{"compound": "InGaZnO4 (amorphous, low density, 4.75 g/cm³)", "system": "O atom (bonded to 2 In and 1 Ga; 3.56 Å from the defect) at interstitial H (charge +1; as a hydroxyl; nearest metals Ga at 2.5 Å, Ga at 2.7 Å, In at 2.8 Å, Ga at 3.3 Å and Ga at 3.9 Å)", "method": "r²SCAN", "remark": "not checked against measurements; a learned potential made the glass; includes a lasting rearrangement of the glass; without the cell's charged background, about 0.2 eV higher per unit of positive charge; with the core hole its sign may differ", "ΔEB(O 1s, initial state) with respect to the pristine-film O average [eV]": -0.20, "initial-state O 1s core-level binding energy shift relative to the same atom in the defect-free structure [eV]": -0.35}
{"compound": "amorphous Ga-Zn mixed oxide with a molar Ga-to-Zn ratio of 1:1", "system": "O atom (bonded to 1 Ga and 3 Zn; 3.46 Å from the defect) at interstitial H (charge -1; as a hydroxyl; nearest metals Ga at 2.5 Å, Ga at 2.5 Å, Zn at 2.5 Å, Zn at 2.6 Å and Zn at 2.8 Å)", "method": "r²SCAN", "remark": "not checked against measurements; a learned potential made the glass; metals trap two of the electrons, and in HSE06 such forms are almost never as stable as charge +1; without the cell's charged background, about 0.2 eV higher per unit of positive charge; with the core hole its sign may differ", "ΔEB(O 1s, initial state) with respect to the pristine-film O average [eV]": 0.12, "initial-state O 1s core-level binding energy shift relative to the same atom in the defect-free structure [eV]": -0.19}
{"compound": "amorphous In-Ga-Zn oxide (In:Ga:Zn = 2:1:1)", "system": "O atom (bonded to 1 Ga and 2 Zn; 3.38 Å from the defect) at an O vacancy (charge +2; the missing O was bonded to 1 In and 2 Ga; nearest metals In at 2.0 Å, Ga at 2.6 Å, Ga at 2.7 Å, Zn at 3.1 Å and Zn at 3.3 Å)", "method": "r²SCAN", "remark": "not checked against measurements; a learned potential made the glass; without the cell's charged background, about 0.2 eV higher per unit of positive charge; with the core hole its sign may differ", "ΔEB(O 1s, initial state) with respect to the pristine-film O average [eV]": -0.47, "initial-state O 1s core-level binding energy shift relative to the same atom in the defect-free structure [eV]": 0.06}
{"compound": "glassy In2O3", "system": "O atom (bonded to 3 In; 2.28 Å from the defect) at an O vacancy holding two H (charge +2; as one H on metal and a hydroxyl; the missing O was bonded to 4 In; nearest metals In at 1.9 Å, In at 2.2 Å, In at 2.3 Å, In at 2.5 Å and In at 3.7 Å)", "method": "r²SCAN", "remark": "not checked against measurements; a learned potential made the glass; without the cell's charged background, about 0.2 eV higher per unit of positive charge; with the core hole its sign may differ", "ΔEB(O 1s, initial state) with respect to the pristine-film O average [eV]": 0.15, "initial-state O 1s core-level binding energy shift relative to the same atom in the defect-free structure [eV]": 0.12}
{"compound": "amorphous In-Zn mixed oxide with a molar In-to-Zn ratio of 2:1", "system": "O atom (bonded to 3 In and 1 Zn; 2.85 Å from the defect) at an O vacancy (charge 0; the missing O was bonded to 3 In; nearest metals In at 1.4 Å, In at 2.1 Å, In at 2.4 Å, In at 3.3 Å and In at 3.3 Å)", "method": "r²SCAN", "remark": "not checked against measurements; a learned potential made the glass; with the core hole its sign may differ", "ΔEB(O 1s, initial state) with respect to the pristine-film O average [eV]": 0.61, "initial-state O 1s core-level binding energy shift relative to the same atom in the defect-free structure [eV]": 0.01}
{"compound": "amorphous multicomponent oxide with In, Ga and Zn cations in a mole ratio of 4:1:1", "system": "O atom (of a hydroxyl; neighbours In at 2.06 Å (which has 5 O), In at 2.12 Å (6 O); H at 0.974 Å; 0.97 Å from the defect) at interstitial H (charge -1; as a hydroxyl; nearest metals Zn at 2.2 Å, In at 2.4 Å, In at 2.6 Å, Ga at 2.7 Å and Zn at 3.2 Å)", "method": "r²SCAN", "remark": "not checked against measurements; a learned potential made the glass; the structure isn't a minimum in HSE06; metals trap two of the electrons, and in HSE06 such forms are almost never as stable as charge +1; includes a lasting rearrangement of the glass; without the cell's charged background, about 0.2 eV higher per unit of positive charge; with the core hole its sign may differ", "ΔEB(O 1s, initial state) with respect to the pristine-film O average [eV]": 0.53, "initial-state O 1s core-level binding energy shift relative to the same atom in the defect-free structure [eV]": 1.17}
{"compound": "amorphous In-Ga mixed oxide with a molar In-to-Ga ratio of 1:1", "system": "O atom (bonded to 2 In and 1 Ga; 2.99 Å from the defect) at interstitial H (charge +1; as a hydroxyl; nearest metals Ga at 2.5 Å, Ga at 2.6 Å, In at 2.7 Å, In at 3.0 Å and In at 3.0 Å)", "method": "r²SCAN", "remark": "not checked against measurements; a learned potential made the glass; without the cell's charged background, about 0.2 eV higher per unit of positive charge; with the core hole its sign may differ", "ΔEB(O 1s, initial state) with respect to the pristine-film O average [eV]": 0.00, "initial-state O 1s core-level binding energy shift relative to the same atom in the defect-free structure [eV]": 0.26}
{"compound": "amorphous In-Ga-Zn oxide (In:Ga:Zn = 2:1:2)", "system": "O atom (bonded to 1 Ga and 2 Zn; to 1 Ga and 3 Zn without the defect; 2.83 Å from the defect) at an O vacancy holding two H (charge 0; as two H on metals; the missing O was bonded to 1 In, 1 Ga and 2 Zn; nearest metals Zn at 2.0 Å, Zn at 2.0 Å, Ga at 2.5 Å, In at 2.8 Å and Zn at 3.1 Å)", "method": "r²SCAN", "remark": "not checked against measurements; a learned potential made the glass; includes a lasting rearrangement of the glass; with the core hole its sign may differ", "ΔEB(O 1s, initial state) with respect to the pristine-film O average [eV]": -0.67, "initial-state O 1s core-level binding energy shift relative to the same atom in the defect-free structure [eV]": -0.23}
{"compound": "amorphous multicomponent oxide with In, Ga and Zn cations in a mole ratio of 1:1:2", "system": "O atom (bonded to 1 In, 1 Ga and 1 Zn; 2.82 Å from the defect) at an O vacancy holding two H (charge 0; as two H on metals; the missing O was bonded to 2 In and 2 Zn; nearest metals Zn at 1.8 Å, In at 2.2 Å, In at 2.4 Å, Zn at 3.0 Å and Ga at 3.4 Å)", "method": "r²SCAN", "remark": "not checked against measurements; a learned potential made the glass; with the core hole its sign may differ", "ΔEB(O 1s, initial state) with respect to the pristine-film O average [eV]": 0.33, "initial-state O 1s core-level binding energy shift relative to the same atom in the defect-free structure [eV]": -0.03}
{"compound": "amorphous multicomponent oxide with In, Ga and Zn cations in a mole ratio of 2:1:3", "system": "O atom (neighbours Ga at 1.86 Å (which has 4 O), Ga at 1.96 Å (5 O), In at 2.24 Å (6 O), Ga at 2.33 Å (5 O)), non-defective cell, melt-quench realization 1", "method": "r²SCAN", "remark": "not checked against measurements; a learned potential made the glass", "ΔEB(O 1s, initial state) with respect to the pristine-film O average [eV]": 0.38}
{"compound": "amorphous In-Ga mixed oxide with a molar In-to-Ga ratio of 3:1", "system": "O atom (bonded to 3 In and 1 Ga; 3.94 Å from the defect) at an O vacancy holding two H (charge +2; as one H on metal and a hydroxyl; the missing O was bonded to 1 In and 2 Ga; nearest metals In at 1.8 Å, Ga at 1.8 Å, Ga at 2.7 Å, Ga at 2.9 Å and Ga at 3.5 Å)", "method": "r²SCAN", "remark": "not checked against measurements; a learned potential made the glass; without the cell's charged background, about 0.2 eV higher per unit of positive charge; with the core hole its sign may differ", "ΔEB(O 1s, initial state) with respect to the pristine-film O average [eV]": -0.20, "initial-state O 1s core-level binding energy shift relative to the same atom in the defect-free structure [eV]": 0.03}
{"compound": "amorphous multicomponent oxide with In, Ga and Zn cations in a mole ratio of 3:1:2", "system": "O atom (bonded to 3 In and 1 Ga; 3.26 Å from the defect) at interstitial H (charge -1; as a hydroxyl; nearest metals In at 2.6 Å, In at 2.7 Å, In at 3.0 Å, In at 3.0 Å and In at 3.1 Å)", "method": "r²SCAN", "remark": "not checked against measurements; a learned potential made the glass; the structure isn't a minimum in HSE06; it may ionize in a larger cell; metals trap two of the electrons, and in HSE06 such forms are almost never as stable as charge +1; includes a lasting rearrangement of the glass; without the cell's charged background, about 0.2 eV higher per unit of positive charge; with the core hole its sign may differ", "ΔEB(O 1s, initial state) with respect to the pristine-film O average [eV]": 0.48, "initial-state O 1s core-level binding energy shift relative to the same atom in the defect-free structure [eV]": -0.12}
{"compound": "amorphous multicomponent oxide with In, Ga and Zn cations in a mole ratio of 4:2:3", "system": "O atom (bonded to 2 In and 1 Ga; 3.64 Å from the defect) at an O vacancy holding two H (charge +2; as one H on metal and a hydroxyl; the missing O was bonded to 3 In and 1 Zn; nearest metals In at 2.0 Å, Zn at 2.1 Å, In at 2.3 Å, In at 2.7 Å and Ga at 3.1 Å)", "method": "r²SCAN", "remark": "not checked against measurements; a learned potential made the glass; without the cell's charged background, about 0.2 eV higher per unit of positive charge; with the core hole its sign may differ", "ΔEB(O 1s, initial state) with respect to the pristine-film O average [eV]": 0.26, "initial-state O 1s core-level binding energy shift relative to the same atom in the defect-free structure [eV]": 0.12}
{"compound": "amorphous multicomponent oxide with In, Ga and Zn cations in a mole ratio of 5:1:3", "system": "O atom (neighbours Ga at 1.87 Å (which has 5 O), In at 2.06 Å (5 O), In at 2.12 Å (5 O); 2.68 Å from the defect) at an O vacancy holding two H (charge 0; as two H on metals; the missing O was bonded to 3 In and 1 Zn; nearest metals In at 1.9 Å, In at 2.5 Å, In at 2.5 Å, Zn at 2.6 Å and In at 3.6 Å)", "method": "r²SCAN", "remark": "not checked against measurements; a learned potential made the glass; with the core hole its sign may differ", "ΔEB(O 1s, initial state) with respect to the pristine-film O average [eV]": -0.97, "initial-state O 1s core-level binding energy shift relative to the same atom in the defect-free structure [eV]": -0.74}
{"compound": "amorphous In-Zn mixed oxide with a molar In-to-Zn ratio of 1:3", "system": "O atom (bonded to 1 In and 3 Zn; 3.68 Å from the defect) at interstitial H (charge +1; as a hydroxyl; nearest metals Zn at 2.4 Å, Zn at 2.4 Å, Zn at 2.5 Å, Zn at 2.9 Å and Zn at 2.9 Å)", "method": "r²SCAN", "remark": "not checked against measurements; a learned potential made the glass; without the cell's charged background, about 0.2 eV higher per unit of positive charge; with the core hole its sign may differ", "ΔEB(O 1s, initial state) with respect to the pristine-film O average [eV]": -0.03, "initial-state O 1s core-level binding energy shift relative to the same atom in the defect-free structure [eV]": 0.04}
{"compound": "amorphous Ga-Zn mixed oxide with a molar Ga-to-Zn ratio of 5:1", "system": "O atom (bonded to 3 Ga; to 2 Ga without the defect; 3.59 Å from the defect) at an O vacancy holding one H (charge -1; as H on metal; the missing O was bonded to 3 Ga; nearest metals Ga at 1.6 Å, Ga at 1.8 Å, Ga at 2.1 Å, Ga at 3.4 Å and Ga at 3.4 Å)", "method": "r²SCAN", "remark": "not checked against measurements; a learned potential made the glass; metals trap two of the electrons, and in HSE06 such forms are almost never as stable as charge +1; without the cell's charged background, about 0.2 eV higher per unit of positive charge; with the core hole its sign may differ", "ΔEB(O 1s, initial state) with respect to the pristine-film O average [eV]": -0.35, "initial-state O 1s core-level binding energy shift relative to the same atom in the defect-free structure [eV]": -0.05}
{"compound": "amorphous In-Ga mixed oxide with a molar In-to-Ga ratio of 2:1", "system": "O vacancy holding one H (charge +1)", "method": "r²SCAN", "remark": "not checked against measurements; a learned potential made the glass; without the cell's charged background, about 0.2 eV higher per unit of positive charge; with the core hole its sign may differ; some sites include a lasting rearrangement of the glass", "initial-state O 1s ⟨EB(with defect) − EB(without defect)⟩ over the same O atoms within 4 Å of the defect (average of 5 sites) [eV]": 0.05, "initial-state O 1s ⟨EB(with defect) − EB(without defect)⟩ over the same O atoms within 4 Å of the defect (minimum of 5 sites) [eV]": -0.10, "highest of 5 per-site averages of the initial-state O 1s XPS binding energy shift for oxygen within 4 Å of the defect, with respect to the same atoms in its absence [eV]": 0.17}